{"compound": "tetragonal CaRh2Si2(100)", "space_group": "I4/mmm", "system": "8.1-Å-thick slab", "method": "DFT-HSE06", "remark": "doubtful: it includes the strain energy of another functional's geometry", "surface energy [J/m2]": 1.77}
{"compound": "alpha-bismuth ferrite", "system": "lutetium incorporated on the bismuth sublattice, 1 out of 8", "method": "DFT-r2SCAN", "lattice constant a [Å]": 5.546, "lattice constant c [Å]": 13.83, "mean distance from the doped site to its 6 nearest neighbours [Å]": 2.277, "change in volume per atom [%]": -1.415}
{"compound": "monoclinic In5Ga2P4As3", "space_group": "Cm", "system": "sulfur incorporated on the phosphorus sublattice (site 3 of 4), 1 out of 12", "method": "SevenNet-l3i5 (machine-learned potential)", "substitution energy [eV]": -0.53}
{"compound": "triclinic In3GaAl2AsSb5", "space_group": "P1", "method": "MACE-MPA-0 (machine-learned potential)", "longitudinal speed of sound in a polycrystal [km/s]": 3.849, "transverse speed of sound in a polycrystal [km/s]": 2.055, "elastic Debye temperature [K]": 216.2}